Calculated properties

1. Hf₂SiO (P6₃/mmc): DFT (PBEsol) cell volume per atom 14.3 A^3/atom
2. Ge2Bi2S5 (P-3m1): DFT (r2SCAN) harmonic average of the effective mass of holes over crystal directions 0.377 m_e
3. TaP (I41md), -1.6% biaxial strain in the (001) plane: DFT (PBEsol) softest optical mode frequency at q = 0 (negative if unstable) 145.2 cm⁻¹
4. In₅P₃As₂ (C2): PET-OMAD-S (machine-learned potential) (remark: without LO-TO splitting) highest phonon wavenumber at q = 0 (without LO–TO splitting) 328 cm⁻¹
5. Cu2In2SeSTe2 (C2): PBEsol+D3 (remark: doubtful: it includes the strain energy of another functional's geometry) heat of formation -0.32 eV per atom
6. Ag₄Al₃ (Immm), (001)-plane biaxial strain: +1%: hybrid DFT (HSE06) cell volume per atom 16.8 A^3/atom
7. InGa₄P₃Sb₂ (R3m): SevenNet-l3i5 (machine-learned potential) (remark: without LO-TO splitting) highest phonon wavenumber at q = 0 (without LO–TO splitting) 349 cm⁻¹
8. Al₅Sb₃Se₃ (Pmm2): DFT (PBEsol) cell volume per atom 28.0 A^3/atom